First-principles data

In experiments on Fe (fcc, Fm-3m), the ordered moment is 0.7 μB (for Fe, metastable fcc phase). PBEsol predicts that Fe in No. 225 (remark: doubtful) has a net spin magnetization integrated over the cell of 3.425 μB and a largest single-site spin moment (m$_{max}$) of 1.290 μB.

PBEsol gives a Co-for-Pt substitution in HfZr$_2$Pt$_4$Sb$_4$ in No. 42 (1 out of 12) (remark: doubtful) a net spin magnetization integrated over the cell of 0.228 μB and a largest single-site spin moment (m$_{max}$) of 0.092 μB.

PBEsol predicts that a Si-for-As substitution in NaAg$_2$AsO$_4$ in No. 121 (1 out of 4) (remark: doubtful: the moment doesn't fit the electron count, so bands are partly filled on this k-mesh) has a net spin magnetization integrated over the cell of 0.778 μB and a largest single-site spin moment (m$_{max}$) of 0.063 μB.

r2SCAN predicts that an As-for-S substitution (next to 3 Cr and 1 In) in CuInCr$_4$S$_8$ in No. 216 (1 out of 16) has a net spin magnetization integrated over the cell of 23 μB and a largest single-site spin moment (m$_{max}$) of 2.922 μB.

SCAN+rVV10 predicts that a neutral Ag-site vacancy in AgFeI$_4$ in No. 82 (supercell size: 30 atoms) (remark: not the ground state) has a net spin magnetization integrated over the cell of 24 μB and a largest single-site spin moment (m$_{max}$) of 3.651 μB.

HSE06 gives a N-for-O substitution in CuSO$_4$ in No. 112 (1 out of 16) a net spin magnetization integrated over the cell of 3 μB and a largest single-site spin moment (m$_{max}$) of 0.755 μB.

r2SCAN predicts that a neutral Cl vacancy (4-fold site) in CsPb2Cl5 in Immm (32-atom cell) has a net spin magnetization integrated over the cell of 1 μB and a largest single-site spin moment (m$_{max}$) of 0.165 μB.

WC gives a neutral Si-site vacancy in Lu$_2$Si$_2$O$_7$ in No. 14 (supercell size: 44 atoms) a net spin magnetization integrated over the cell of 4 μB and a largest single-site spin moment (m$_{max}$) of 0.920 μB.

AK13 predicts that a Lu-for-Sr substitution (site 2 of 2) in Sr$_2$GeS$_4$ in No. 11 (1 out of 8) has a net spin magnetization integrated over the cell of 0.990 μB and a largest single-site spin moment (m$_{max}$) of 0.238 μB.

r2SCAN gives neutral Ni on the S site in AgNiSO$_4$F in No. 2 (supercell size: 32 atoms) (remark: doubtful) a net spin magnetization integrated over the cell of 4 μB.

EV93 predicts that B substituting for Cu (5-fold site) in alpha-Cu3V2O8 in P-1 (1 in 6) (remark: doubtful: the moment doesn't fit the electron count, so bands are partly filled on this k-mesh) has a net spin magnetization integrated over the cell of 3.384 μB and a largest single-site spin moment (m$_{max}$) of 0.594 μB.

MS0 predicts that an Au-for-Pt substitution in TiCoPtAl in No. 160 (1 out of 8) (remark: doubtful) has a net spin magnetization integrated over the cell of 0.432 μB and a largest single-site spin moment (m$_{max}$) of 1.655 μB.

PBEsol gives a Se-for-Cl substitution (4-fold site) in KMgCl$_3$ in No. 127 (1 out of 24) a net spin magnetization integrated over the cell of 1 μB and a largest single-site spin moment (m$_{max}$) of 0.578 μB.

DD-r2SCANH gives a Pd-for-Rh substitution in AgRhF$_4$ in No. 14 (1 out of 4) a net spin magnetization integrated over the cell of 1 μB and a largest single-site spin moment (m$_{max}$) of 0.830 μB.

MS0 gives a Cu-for-Te substitution in α-TeO$_2$ in No. 92 (1 out of 16) a net spin magnetization integrated over the cell of 1 μB and a largest single-site spin moment (m$_{max}$) of 0.154 μB.

r2SCAN-L predicts that a Ta-for-Zn substitution in 2H-ZnSe (1 out of 24) (remark: doubtful: the moment doesn't fit the electron count, so bands are partly filled on this k-mesh) has a net spin magnetization integrated over the cell of 2.75 μB and a largest single-site spin moment (m$_{max}$) of 1.567 μB.